Formula  Symmetry  Case  Method  Remark  Result
pristine TiN(100)  -  C atom (in C3H10NSi; bonded to 3 H and Si; one of 3 alike) of the adsorbed product of the step SiMe3(NHSiMe3) → SiMe3* + NHSiMe3*, adsorbate coverage of 0.86 per nm²  r²SCAN on r²SCAN+rVV10 geometries  the program warned about the relaxation's electronic state; the product may have lower forms; the hole is probably overscreened in this small cell; a charge-transfer final state, so the main line may lie higher  final-state Bader charge of C, including the core-hole charge -1.45 e; extra electrons in the adsorbate's Bader volumes with the core hole relative to the ground state (overestimate of charge transfer) 0.71
bare Si(111), with adatoms and rest atoms (2×2)  -  C atom (bonded to 3 H and O) of intact adsorbed MeOH, coverage 0.65 per nm²  r²SCAN on r²SCAN+rVV10 geometries  the real surface's full reconstruction is left out; less sure, as electrons probably drifted into a level that the hole pulls down  final-state Bader charge of C, including the core-hole charge -0.67 e; extra electrons in the adsorbate's Bader volumes with the core hole relative to the ground state (overestimate of charge transfer) 0.29
α-quartz SiO2(10-10) (vicinal silanol density 7.6 nm⁻²)  -  C atom (in C2H6Al; bonded to 3 H and Al; one of 2 alike) of the adsorbed product of the step O-H* + AlMe3 → O-AlMe2* + CH4, adsorbate coverage of 0.76 per nm²  r²SCAN on r²SCAN+rVV10 geometries  the product may have lower forms  ground-state Bader charge of C -0.76 e; final-state Bader charge of C, including the core-hole charge -1.36 e; extra electrons in the adsorbate's Bader volumes with the core hole relative to the ground state (overestimate of charge transfer) 0.08
β-Si3N4(0001) with 6.0 NH2 and 6.0 NH per nm²  -  C atom (in a molecule with no bond to the surface; bonded to 3 H and C; one of 3 alike) of intact adsorbed (2,4-dimethylpentadienyl)(ethylcyclopentadienyl)ruthenium, coverage 0.67 per nm²  r²SCAN on r²SCAN+rVV10 geometries  -  ground-state Bader charge of C 0.07 e; final-state Bader charge of C, including the core-hole charge -1.11 e; extra electrons in the adsorbate's Bader volumes with the core hole relative to the ground state (overestimate of charge transfer) 0.05; initial-state C 1s CLS range over like atoms (max − min) 0.26 eV
(111)-oriented CoSi2 with a bare surface ending in the atomic planes Si, Co, Si  -  C atom (bonded to O and Co, and to Co of the surface) of intact adsorbed Co2(CO)8, adsorbate coverage of 0.91 per nm²  r²SCAN on r²SCAN+rVV10 geometries  at best metastable, as a reacted form is lower  ground-state Bader charge of C 0.31 e; final-state Bader charge of C, including the core-hole charge -0.36 e; extra electrons in the adsorbate's Bader volumes with the core hole relative to the ground state (overestimate of charge transfer) 1.11
fluorinated (-111) face of monoclinic-phase HfO2 carrying 18.3 fluorine atoms per square nanometer  -  C atom (bonded to 3 H and N; C-N 1.45 Å; one of 9 alike) of intact adsorbed Ta(NMe2)5, adsorbate coverage of 0.76 per nm²  r²SCAN on r²SCAN+rVV10 geometries  the surface is metastable, as it has a lower form; a bond of the surface opens  ground-state Bader charge of C 0.33 e; final-state Bader charge of C, including the core-hole charge -0.75 e; extra electrons in the adsorbate's Bader volumes with the core hole relative to the ground state (overestimate of charge transfer) 0.09; initial-state C 1s CLS range over like atoms (max − min) 1.26 eV
buckled-dimer Si0.5Ge0.5(100)p(2×2) surface without adsorbates  -  C atom (bonded to H and 2 C; C-C 1.38 to 1.43 Å) of intact adsorbed Ru(EtCp)2, adsorbate coverage of 0.82 per nm²  r²SCAN on r²SCAN+rVV10 geometries  one random arrangement of the alloy; partly dissociated, with a bond stretched by over 18%; less sure, as electrons probably drifted into a level that the hole pulls down  final-state Bader charge of C, including the core-hole charge -1.22 e; extra electrons in the adsorbate's Bader volumes with the core hole relative to the ground state (overestimate of charge transfer) 0.38
clean monoclinic ZrO2(-111) slab  -  C atom (bonded to 2 O and C, and to O of the surface) of intact adsorbed EtCOOH, adsorbate coverage of 0.75 per nm²  r²SCAN on r²SCAN+rVV10 geometries  at best metastable, as a reacted form is lower; a bond of the surface opens  ground-state Bader charge of C 1.57 e; final-state Bader charge of C, including the core-hole charge 0.45 e; extra electrons in the adsorbate's Bader volumes with the core hole relative to the ground state (overestimate of charge transfer) 0.71
bare Mo(110)  -  C atom (bonded to H and 2 C, and to 2 Mo of the surface; one of 2 alike) of intact adsorbed Ru(acac)3, coverage 0.65 per nm²  r²SCAN on r²SCAN+rVV10 geometries  partly dissociated, with a bond stretched by over 18%; at best metastable, as a reacted form is lower  ground-state Bader charge of C -0.24 e; final-state Bader charge of C, including the core-hole charge -1.21 e; extra electrons in the adsorbate's Bader volumes with the core hole relative to the ground state (overestimate of charge transfer) 0.84
4H-silicon carbide  P6_3mc  F_C-Be_Si complex, 4H, q = +1, sites: C (4 Si at 1.89 Å) and Si (4 C at 1.89–1.90 Å)  r²SCAN  -  net Bader charge of one carbon atom located 2.2 Å from the centre of the defect -2.78 e; ⟨q_Bader⟩ over 2 C atoms at 2.4 Å from the defect centre -2.77 e; ⟨q_Bader⟩ over 2 Si atoms at 2.6 Å from the defect centre 2.77 e; net Bader charge of one silicon atom located 3.0 Å from the centre of the defect 2.67 e; ⟨q_Bader⟩ over 4 C atoms at 3.2 Å from the defect centre -2.73 e; ⟨q_Bader⟩ over 2 C atoms at 3.4 Å from the defect centre -2.74 e
adsorbate-free Ru(0001)  -  C atom (bonded to H, 2 C and Hf; one of 6 alike) of intact adsorbed HfCp2Me2, adsorbate coverage of 0.99 per nm²  r²SCAN on r²SCAN+rVV10 geometries  partly dissociated, with a bond stretched by over 18%  ground-state Bader charge of C -0.19 e; final-state Bader charge of C, including the core-hole charge -1.29 e; extra electrons in the adsorbate's Bader volumes with the core hole relative to the ground state (overestimate of charge transfer) 0.79; initial-state C 1s CLS range over like atoms (max − min) 0.35 eV
pristine MgO(100)  -  C atom (bonded to O and Co; one of 2 alike) of intact adsorbed CoCp(CO)2, adsorbate coverage of 0.71 per nm²  r²SCAN on r²SCAN+rVV10 geometries  less sure, as electrons probably drifted into a level that the hole pulls down  final-state Bader charge of C, including the core-hole charge 0.37 e; extra electrons in the adsorbate's Bader volumes with the core hole relative to the ground state (overestimate of charge transfer) 0.15
In2O3(111) (bixbyite, hydroxylated, bridging OH: 3.4 nm⁻²)  -  C atom (in C4H13N2OSn; bonded to 3 H and N; one of 4 alike) of the adsorbed product of the step O-Sn(NMe2)3* + H2O → O-Sn(NMe2)2(OH)* + HNMe2 (earlier: Sn(NMe2)4 binds at O-H and loses NMe2 as HNMe2), adsorbate coverage of 0.56 per nm²  r²SCAN on r²SCAN+rVV10 geometries  the product may have lower forms  ground-state Bader charge of C 0.27 e; final-state Bader charge of C, including the core-hole charge -0.79 e; extra electrons in the adsorbate's Bader volumes with the core hole relative to the ground state (overestimate of charge transfer) 0.18; initial-state C 1s CLS range over like atoms (max − min) 0.13 eV
h-BN  P63/mmc  C on N's site next to O on N's site, at the measured lattice, charge 0, atom: C with 3 B at 1.43 to 1.48 Å, part of the defect  r²SCAN  -  ground-state Bader charge of C -2.50 e
amorphous InGaZnO4 surface at a coverage of 6.9 OH per nm²  -  C atom (in C7H11NZr; bonded to H, 2 C and Zr; one of 5 alike) of the adsorbed product of the step O-H* + O-Zr(C5H5)(NMe2)2* → (O)2Zr(C5H5)(NMe2)* + HNMe2 (earlier: ZrCp(NMe2)3 binds at O-H and loses NMe2 as HNMe2), adsorbate coverage of 0.86 per nm²  r²SCAN on r²SCAN+rVV10 geometries  one small patch, and a learned potential made the glass; the surface is metastable, as it has a lower form; the product may have lower forms  ground-state Bader charge of C -0.15 e; final-state Bader charge of C, including the core-hole charge -1.27 e; extra electrons in the adsorbate's Bader volumes with the core hole relative to the ground state (overestimate of charge transfer) 0.22; initial-state C 1s CLS range over like atoms (max − min) 0.09 eV
clean c-TaN(100) with a distorted structure  -  C atom (bonded to 3 H and Si; one of 3 alike) of intact adsorbed SiHMe3, adsorbate coverage of 0.65 per nm²  r²SCAN on r²SCAN+rVV10 geometries  the thin slab distorts; the surface is metastable, as it has a lower form; at best metastable, as a reacted form is lower  ground-state Bader charge of C -0.81 e; initial-state C 1s CLS range over like atoms (max − min) 0.09 eV